First-principles data

Cu2CdI4 in I222 was studied in DD-r²SCANH with spin-orbit coupling, where its offset of the lowest direct gap above the band gap computed with DD-r²SCANH equals 0.00 eV.

Within DD-r²SCANH with spin-orbit coupling, TiPbF6 in R-3m is found to have an offset of the lowest direct gap above the band gap computed with DD-r²SCANH of 0.14 eV.

Within DD-r²SCANH with spin-orbit coupling, kyawthuite (BiSbO4) is found to have an offset of the lowest direct gap above the band gap computed with DD-r²SCANH of 0.09 eV.

LiVO4H2 in Fdd2 was studied in DD-r²SCANH, where its offset of the lowest direct gap above the band gap computed with DD-r²SCANH equals 0.00 eV.

Within DD-r²SCANH with spin-orbit coupling, NbOCl2 in C2/m is found to have an offset of the lowest direct gap above the band gap computed with DD-r²SCANH of 0.11 eV.

Mg7O8H2 in P-3m1 was studied in DD-r²SCANH, where its offset of the lowest direct gap above the band gap computed with DD-r²SCANH equals 0.00 eV.

Within DD-r²SCANH, BN in P3112 is found to have an offset of the lowest direct gap above the band gap computed with DD-r²SCANH of 0.31 eV.

Within DD-r²SCANH, Li2Si2O5 in Pbcn is found to have an offset of the lowest direct gap above the band gap computed with DD-r²SCANH of 0.14 eV.

Within DD-r²SCANH with spin-orbit coupling, RbBa3N3Te3 in P2/m is found to have an offset of the lowest direct gap above the band gap computed with DD-r²SCANH of 0.00 eV.